Calculated properties

Within HSE12s, the (112̄0) hexagonal BaCaNi₄Ge₂ surface [P6̄m2] (thickness t = 10.2 Å) (remark: doubtful) is found to have a density of electronic states g(E) within roughly 0.2 eV on either side of the Fermi level of 0.476 states/eV per atom.
cubic HfIr₂Zn [Fm3̄m] was studied in DFT-HSE06, where its density of electronic states g(E) within roughly 0.2 eV on either side of the Fermi level equals 0.062 states/eV per atom.
Within DFT (LDA), the (110) tetragonal Hf₂VC₃ surface [I4/mmm] (thickness t = 9.0 Å) is found to have a density of electronic states g(E) within roughly 0.2 eV on either side of the Fermi level of 0.305 states/eV per atom.
Within DFT (LDA), monoclinic Sc₂CoSiGe [C2/m] is found to have a density of electronic states g(E) within roughly 0.2 eV on either side of the Fermi level of 0.648 states/eV per atom.
Within DFT-PBEsol, the (112̄0) rhombohedral CoPdNi₂ surface [R3m] (thickness t = 6.4 Å) is found to have a density of electronic states g(E) within roughly 0.2 eV on either side of the Fermi level of 1.294 states/eV per atom, a spin polarization P close to the Fermi level of -71.32 % and a maximum atom-resolved spin moment of 1.990 μB.
tetragonal Zr₂AuAg [I4/mmm] was studied in HISS, where its density of electronic states g(E) within roughly 0.2 eV on either side of the Fermi level equals 0.862 states/eV per atom and its Fermi velocity averaged over the Fermi surface equals 5.681 10⁵ m/s.
the (100) orthorhombic RhPt₂B surface [Pmmn] (thickness t = 6.9 Å) was studied in r²SCAN+SOC, where its density of electronic states g(E) within roughly 0.2 eV on either side of the Fermi level equals 0.757 states/eV per atom.
Within DFT-r2SCAN, the (100) tetragonal Pt₂CuAl surface [I4/mmm] (thickness t = 6.0 Å) is found to have a density of electronic states g(E) within roughly 0.2 eV on either side of the Fermi level of 0.348 states/eV per atom.
Within DFT-PBEsol, a (110) film of YbIr (around 12 angstroms thick, outermost iridium swapped out for cobalt) (remark: doubtful) is found to have a density of electronic states g(E) within roughly 0.2 eV on either side of the Fermi level of 0.956 states/eV per atom and a spin polarization P close to the Fermi level of -52.40 %.
A (010) film of Ca₃Pd (around 10 angstroms thick, outermost calcium swapped out for barium) was studied in DFT-PBEsol, where its density of electronic states g(E) within roughly 0.2 eV on either side of the Fermi level equals 0.830 states/eV per atom.
Within DFT-r2SCAN, the (010) surface of Ta3Mo [Immm] (4.6 Å film) is found to have a density of electronic states g(E) within roughly 0.2 eV on either side of the Fermi level of 1.207 states/eV per atom.
Within DFT-r2SCAN, the (110) surface of Sr4AuGa [P4/mmm] (10.9 Å film) is found to have a density of electronic states g(E) within roughly 0.2 eV on either side of the Fermi level of 0.915 states/eV per atom.
rhombohedral La₆RhCo [R3̄] was studied in BEEF-vdW, where its density of electronic states g(E) within roughly 0.2 eV on either side of the Fermi level equals 1.216 states/eV per atom.
Within PBEsol+SOC, the (100) tetragonal YFeGe surface [I4/mmm] (thickness t = 4.0 Å) is found to have a density of electronic states g(E) within roughly 0.2 eV on either side of the Fermi level of 1.130 states/eV per atom, a maximum atom-resolved spin moment of 2.045 μB and a max. abs. orbital moment on a single atom of 0.064 μB.
Within DFT-PBEsol, the (101̄0) hexagonal Mg₃Y₃IrZn₂ surface [P6̄2m] (thickness t = 12.3 Å) is found to have a density of electronic states g(E) within roughly 0.2 eV on either side of the Fermi level of 1.093 states/eV per atom.
Within r²SCAN+rVV10, LaNiAl4Ge2 [R-3m] is found to have a density of electronic states g(E) within roughly 0.2 eV on either side of the Fermi level of 0.197 states/eV per atom.
Within DFT-HSE06, the (10-10) surface of Ca2VIr3 [P63/mmc] (9.5 Å film) is found to have a density of electronic states g(E) within roughly 0.2 eV on either side of the Fermi level of 0.384 states/eV per atom.
Within DFT-PBEsol, tetragonal Mg₂LaInSi [I4mm] is found to have a density of electronic states g(E) within roughly 0.2 eV on either side of the Fermi level of 0.564 states/eV per atom, a GH of 30.73 GPa, a Young's modulus (Voigt–Reuss–Hill average) of 78.75 GPa, a single-crystal elastic constant C11 of 88.54 GPa, a single-crystal elastic constant C12 of 48.13 GPa and a single-crystal elastic constant C13 of 46.06 GPa.
the (010) TiNiSi-type TiPtGe surface (thickness t = 7.7 Å) was studied in DFT-r2SCAN, where its density of electronic states g(E) within roughly 0.2 eV on either side of the Fermi level equals 0.722 states/eV per atom.
Within DFT-HSE06, the (100) surface of Pd5In2Ge [Pbam] (11.2 Å film) is found to have a density of electronic states g(E) within roughly 0.2 eV on either side of the Fermi level of 0.282 states/eV per atom.
the (101) tetragonal HfTa₄Nb₅ surface [P4/mmm] (thickness t = 12.9 Å) was studied in DFT-r2SCAN, where its density of electronic states g(E) within roughly 0.2 eV on either side of the Fermi level equals 1.164 states/eV per atom.
the (001) orthorhombic In₃Te surface [Pnma] (thickness t = 6.5 Å) was studied in BEEF-vdW, where its density of electronic states g(E) within roughly 0.2 eV on either side of the Fermi level equals 0.412 states/eV per atom.
The (0001) surface of Mg3YCu3 [P63/m] (6.5 Å film) was studied in DFT-HSE06 (remark: doubtful), where its density of electronic states g(E) within roughly 0.2 eV on either side of the Fermi level equals 0.341 states/eV per atom.
The (100) surface of orthorhombic NiGe [Pnma] (10.6 Å film) was studied in DFT-PBEsol, where its density of electronic states g(E) within roughly 0.2 eV on either side of the Fermi level equals 0.441 states/eV per atom.
Within r²SCAN+D3(BJ), tetragonal Pd₄Cu [I4/mmm] is found to have a density of electronic states g(E) within roughly 0.2 eV on either side of the Fermi level of 1.532 states/eV per atom.
tetragonal TaB₂ [I4₁/amd] was studied in DFT-r2SCAN, where its density of electronic states g(E) within roughly 0.2 eV on either side of the Fermi level equals 0.290 states/eV per atom.
The (11-20) surface of Hf4AuGeN2 [P-6m2] (8.0 Å film) was studied in r²SCAN+SOC, where its density of electronic states g(E) within roughly 0.2 eV on either side of the Fermi level equals 0.488 states/eV per atom.
Within DFT-r2SCAN, the (11-20) surface of mitrofanovite Pt3Te4 [R-3m] (8.0 Å film) is found to have a density of electronic states g(E) within roughly 0.2 eV on either side of the Fermi level of 0.336 states/eV per atom.
Within r²SCAN+rVV10, MnAu4Ag [P4/mmm] (remark: not the ground state) is found to have a density of electronic states g(E) within roughly 0.2 eV on either side of the Fermi level of 0.307 states/eV per atom, a spin polarization P close to the Fermi level of -13.49 % and a maximum atom-resolved spin moment of 4.341 μB.
the (001) tetragonal SrNi₄P₂ surface [P4₂/mnm] (thickness t = 7.0 Å) was studied in DFT-r2SCAN, where its density of electronic states g(E) within roughly 0.2 eV on either side of the Fermi level equals 0.911 states/eV per atom.
Within DFT-r2SCAN, the (112̄0) rhombohedral Sr₂MgZn surface [R3m] (thickness t = 4.7 Å) is found to have a density of electronic states g(E) within roughly 0.2 eV on either side of the Fermi level of 1.015 states/eV per atom.
As [P-3m1] was studied in r²SCAN+D4, where its density of electronic states g(E) within roughly 0.2 eV on either side of the Fermi level equals 0.103 states/eV per atom.